{"formula": "tetragonal PbO₂", "sg": "I4/m", "xc": "HSE06", "calculated direct band gap [eV]": 1.503}
{"formula": "W2V2S5Te3", "sg": "P3m1", "case": "neutral Te vacancy (site 2 of 3), 36-atom cell", "xc": "BEEF-vdW", "N(E) within ~0.4 eV of EF [states/eV per atom]": 0.380, "spin polarization near EF [%]": -20.40, "total magnetization of the cell [Bohr magnetons]": 5.293, "largest single-site spin moment (m_max) [Bohr magnetons]": 0.974}
{"formula": "Ag3Cu2", "sg": "P4/mmm", "case": "(101) surface, 11.1 Å film", "xc": "mBEEF", "work function φ [eV]": 4.2}
{"formula": "monoclinic Ba₇Sb₄O", "sg": "C2/m", "xc": "HLE16", "calculated direct band gap [eV]": 1.788}
{"formula": "rhombohedral Mg₂Cd₃Se₃Te₂(112̄0) surface", "sg": "R3m", "case": "4.4 Å thin film", "xc": "r2SCAN", "γ_surf [J/m^2]": 0.3}
{"formula": "MoPd3", "sg": "R-3m", "case": "(11-20) surface, 8.2 Å film", "xc": "HSE06", "calculated E_gap [eV]": 0.0}
{"formula": "monoclinic RbAgHgTe₂", "sg": "C2/m", "xc": "mBEEF", "calculated direct band gap [eV]": 0.400}
{"formula": "tetragonal Ca₄GeSe₅", "sg": "I4", "xc": "HSE06", "formation energy [eV atom⁻¹]": -1.8}
{"formula": "tetragonal MgY₄Te₅(100) surface", "sg": "I4/m", "case": "9.6 Å thin film", "xc": "r2SCAN", "γ_surf [J/m^2]": 0.5}
{"formula": "δ-Pd₂Al₃", "case": "beryllium at the palladium position (BePd), 1 in every 18 substituted", "xc": "PBEsol", "substitution energy E_sub [eV]": 2.1}
{"formula": "monoclinic W₃Al₈", "sg": "C2/m", "xc": "PET-MAD-S 1.6 (machine-learned potential)", "wavenumber of the lowest-lying optical phonon at the Brillouin zone centre (negative if imaginary) [cm^-1]": 102.8}
{"formula": "cubic TaW₂Mo", "sg": "Fm3̄m", "case": "neutral tungsten vacancy defect (VW), supercell size: 32 atoms", "xc": "HSE06", "N(E) within ~0.4 eV of EF [states/eV per atom]": 0.457}